- monoclinic ZrO2 in P2_1/c, no. 14, Sn replacing Zr (Sn_Zr), neutral charge state, isotropic average: HSE06 (partly with r2SCAN force constants) + T-matrix and Boltzmann transport (remark: the same calculation in r2SCAN missed its lab check; the host's anharmonic force constants fit less well than usual) number density of defects degrading the 300 K lattice thermal conductivity by 10% 1e+20 per cm³
- Ru in P63/mmc, ordered alloy with Si on 1 of 16 Ru sites, neutral Ru15Si cell of symmetry P-6m2, in tension along [0001], other stresses relaxed: r²SCAN (remark: run without spin, though a magnetic state lies lower at the highest stress) strain energy at 1% tensile strain 2.1 meV atom⁻¹, strain energy at 2.5% tensile strain 12.8 meV atom⁻¹, strain energy at 5% tensile strain 48.5 meV atom⁻¹, strain energy at 7.5% tensile strain 102.3 meV atom⁻¹, strain energy at 8.8% tensile strain 134.8 meV atom⁻¹, strain energy at 10% tensile strain 170.0 meV atom⁻¹
- V2N in P-31m, no. 162, Ga interstitial defect (Ga_i): r²SCAN (remark: not checked against measurements) dissolution energy of Ga, referenced to bulk Ga 4.98 eV
- AlCl4 adsorbed on Al-terminated NiAl(100): optB88-vdW//rev-vdW-DF2 (remark: the same calculation in rev-vdW-DF2 missed its lab check; some starts fell apart, so it may be short-lived) energy of formation from Al(s), HCl(g) and H2(g) -7.78 eV
- gas-phase ion-pair formation e⁻ + RuH(iPr-amd)(CO)2 → RuH(CO)2⁻ + iPr-amd⁺ (rearranged) + e⁻, iPr-amd: N,N'-diisopropylacetamidinato: r2SCAN-D4//ωB97X-D3(BJ) (remark: not checked against measurements) minimum energy thermochemically required for the reaction at 0 K 8.08 eV
- h-BN in P63/mmc, C on B's site next to Si on B's site, at the measured lattice, charge 0, C1 symmetry: r²SCAN minimum C-N bond distance at the defect site 1.325 angstrom, net spin magnetic moment 0 Bohr magnetons
- reaction in water in which HO2⁻ retains its O–O bond while cleaving the Ta–O bond of a TaO(OH)2-OTaO(OH)2 cluster used to model Ta2O5, 3 additional explicit water molecules, 1 M etchant, pathway in which the metal first binds the incoming group: ωB97M-V/SMD//B3LYP-D4 (remark: this method missed its lab check; no saddle was found, so a constrained structure stands in for it; includes the metal's uptake of water; the metal may hold too few waters; forms with a further bridge, which can be much lower, were left out) electronic energy of TS5 (Ta–O bond cleavage) relative to the separated reactants -176.0 kJ mol⁻¹
- H-free amorphous silicon oxycarbide with 9 at.% C (Si42C10O64 model), reaction Si-C + CH3OH → Si-OCH3 + H-C of one molecule with one Si-C bond, for one 1.94 Å bond picked to give a low-energy transition state, where C bonded to 4 Si (at 106°, 110° and 114° to the bond) is displaced from Si bonded to 3 O and 1 C: PBE0-D3(BJ) on r2SCAN+rVV10 geometries (remark: barely checked against measurements; the glass is a bond-switching model; probably about 0.2 eV too low, to judge by coupled cluster on molecules) barrier height ΔE‡ relative to the infinitely separated molecule and glass 0.29 eV, activation energy relative to the molecule's lowest-energy state next to the bond 0.94 eV
- the aqueous cleavage of the In-O bond of In(OH)2(H2O)-OIn(OH)2(H2O) (a cluster model of In2O3) by H2SO4, 3 further explicit waters, etchant at 1 mol/L, its parts already together, a path on which the metal first binds the new group: ωB97M-V/SMD//B3LYP-D4 (remark: this method missed its lab check; includes the metal's uptake of water; the metal may hold too few waters; forms with a further bridge, which can be much lower, were left out) G_rel of the reactant complex (RC) at 25 °C, with the infinitely separated reactants set to zero -139.0 kJ mol⁻¹, G_rel of the 1st TS (forming In–O bond, 25 °C, zero at separated reactants) -125.1 kJ mol⁻¹, Gibbs free energy of the intermediate (bond intact, new non-water ligand on the metal) relative to the separated reactants at 25 °C -160.1 kJ mol⁻¹, ΔG of TS2 vs. separated reactants (In–O cleavage, 25 °C) -107.1 kJ mol⁻¹, ΔG(separated reactants → product complex) at 25 °C -124.0 kJ mol⁻¹
- zinc-blende Si0.5Ge0.5 in F-43m, no. 216, vacancy–P defect pair (V_Si–P_Si), alloy with ordered site occupancy, spin-only moment 2 μ_B at charge state -1, 1 μ_B at charge state -2: HISS (remark: the same atoms are lower as another defect; the spin is unsure; such values missed their lab check) emission FWHM at 0 K for hole capture in charge state -2 0.13 eV
- amorphous InZnO_x (In/Zn = 1/5), O atom (bonded to 4 Zn; 3.05 Å from the defect) at an O vacancy holding one H (charge +1; as H on metal; the missing O was bonded to 4 Zn; nearest metals Zn at 1.9 Å, Zn at 1.9 Å, Zn at 2.1 Å, Zn at 2.6 Å and Zn at 3.2 Å): LAK on r2SCAN geometries (remark: such values missed their lab check; a learned potential made the glass) C_Q (e²qQ/h) of ¹⁷O -2.11 MHz
- α-quartz SiO2(0001) with 9.7 geminal silanols per nm², ordered monolayer of the silanetriol C11H27NO3Si (O-H* + R-Si(OH)3 → O-Si(OH)2R* + H2O, R = 11-aminoundecyl), 4.87 molecules per nm², 1 per cell: BEEF-vdW on rev-vdW-DF2 geometries (remark: this kind of calculation missed its lab check; such changes were mostly too negative; the silanes aren't cross-linked; includes a rearrangement of the surface) work function shift ΔΦ on coating (vacuum-level step, excluding band bending) -1.97 eV
- one S atom filling a single Ni vacancy 5.0 Å beneath the Ni/Si-terminated (010) facet of NiSi, indexed with b < a < c: rev-vdW-DF2 (remark: this method missed its lab check on pure metals) substitution energy E_sub with μ_S = E(H2S) − E(H2) in the gas phase and μ_Ni from FM bulk Ni 3.08 eV
- CH3NC(CH2)NCH3 on θ-CuAl2(101), Al/Cu termination: RPBE//rev-vdW-DF2 (remark: the same calculation in rev-vdW-DF2 missed its lab check) ΔE_form with CH4, NH3 and H2 gases as the energy reference 5.66 eV
- gas-phase dissociation MoCp(NO) → Mo(NO) + Cp: CCSD(T)//ωB97X-D3(BJ) (remark: not checked against measurements; some of this molecule's thresholds have a large triples correction; a ground state's spin is unsure) bond dissociation energy at 0 K 3.81 eV
- isolated Pd adatom on Hf(0001): GGA-PBEsol (remark: the same calculation in r2SCAN+rVV10 missed its lab check on metal adatoms) E_ads (vs. isolated atom, negative = bound) -5.579 eV
- Ag in Fm-3m, no. 225, free-standing (111) nanofilm (thickness 0.71 nm), 3-atomic-layer slab, ordered Cl adsorption on the top side at a coverage of 6.9 × 10¹⁴ atoms/cm²: r²SCAN (remark: not checked against measurements; the adsorbed atoms are so close that they probably repel and overlap) adsorption energy per Cl atom relative to ½ Cl2 (negative = bound, no ZPE) -1.24 eV
- aqueous Si-N scission of Si(NH2)(OH)2-NH2 (SiN cluster model) by 2 HF, 1 M pre-complexed etchant, +3 explicit H2O, associative route: ωB97M-V/C-PCM//B3LYP-D4 (remark: this method missed its lab check; the change with temperature is unreliable; ωB97M-V's Si-N barriers are far below those from measured etch rates) per-bond log10 TST rate (rate in s⁻¹) for 1 M preassociated etchant at T = 80 °C 7.0
- GaN in P6_3mc, no. 186, calcium on the gallium sublattice at a threading mixed dislocation with b = 1/3⟨11-23⟩, 1/3⟨11-23⟩ dislocation on (1-100), line parallel to [0001], energetically preferred core among those found, defect–defect distance along the line 10.4 Å: HSE06 on r2SCAN geometries (remark: the same calculation in r2SCAN missed its lab check in Si; may not be converged with the cell's size; the clean core glided as it trapped holes) defect–dislocation binding energy at E_F = E_V + 1 eV, positive for attraction 3.03 eV, defect–dislocation binding energy at E_F = E_V + 2.79 eV, positive for attraction 2.53 eV
- C interstitial near the SiO2/4H-SiC(1-100) interface, 2.4 Å into 4H-SiC from interface 1, configuration with 1 C + 2 Si neighbours in the +2 state and 1 C + 3 Si in the -2 state: HSE06 (remark: one site in one model; its depth differs with its charge) net spin moment, q = -1 1 Bohr magnetons, d(C–C), shortest bond of the C atom, q = -1 1.443 angstrom, IAO charge of the C atom, charge state -1 -0.83 e, peak single-atom spin from Hirshfeld population analysis, on C, in the -1 charge state 0.47 Bohr magnetons
- reaction Rh(CH2CHCH)* → Rh* + CH2CHCH* on Al/Rh-terminated RhAl(110) precovered with 11.9 Al per nm², in-plane cell area 1.01 nm²: RPBE//rev-vdW-DF2 (remark: the saddle has no imaginary mode on a rigid slab; the surface itself rearranges; it binds differently on the clean surface) ΔΔE_TS (covered − clean, each vs. gas phase) -2.97 eV
- Mo2C in Pbcn, no. 60, ζ-Fe2N-type structure (a < c < b), uniaxial tension along [100], other stresses relaxed: GGA-PBEsol true stress at 1% tensile strain 3.23 GPa, true stress at 2.5% tensile strain 7.54 GPa, true stress at 5% tensile strain 13.7 GPa, true stress at 7.5% tensile strain 18.6 GPa, true stress at 10% tensile strain 22.4 GPa, true stress at 12.5% tensile strain 25.5 GPa
- the reaction SiH3CH3* → SiH2CH3* + H* on Si-terminated C54-TiSi2(111) precovered with 8.8 Br per nm², 1.36 nm² cell: harmonic transition-state theory on optB88-vdW//rev-vdW-DF2 (remark: the same calculation in rev-vdW-DF2 missed its lab check on clean surfaces' barriers; the surface itself rearranges; an adsorbed state may be short-lived; the layer has a lower arrangement that the search missed; the search may have missed a lower arrangement of the layer; may include a further rebuilding of the surface; the layer is metastable) log10 of the rate constant of the forward reaction in s⁻¹ at 200 °C 0.0, log10 of the rate constant of the forward reaction in s⁻¹ at 300 °C 1.8, log10 of the rate constant of the forward reaction in s⁻¹ at 400 °C 3.2
- HfO2 in Pca21, polar orthorhombic structure, axes b < c < a, in tension along [010], other stresses relaxed: GGA-PBEsol true stress at 15% tensile strain 40.9 GPa, true stress at 17.5% tensile strain 40.1 GPa, true stress at 20% tensile strain 28.7 GPa